When orthorhombic ordered Sn0.5Ge1.5Pb3 (Imm2) is calculated with r2SCAN, the density is 7.467 g/cc, the ⟨d_NN⟩ is 2.787 Å, the cell length a is 4.551 Å, the b-axis lattice constant is 4.577 Å, the unit-cell edge length c is 33.73 Å and the ⟨d_NN⟩ (Pb site, 4-fold coordination) is 2.908 Å.